Calculated properties

compound & space group & method & average volume per atom [Å3/atom] \\
\hline
Ba$_2$BiCuSe$_4$ & Cmc2$_1$ & r2SCAN+rVV10 & 29.1 \\